Computed values

formula & space group & theory & magnetic moment per atom [Bohr magnetons per atom] \\
\hline
La4O4TeF2 & I4/mmm, no. 139 & r2SCAN meta-GGA & 0.00 \\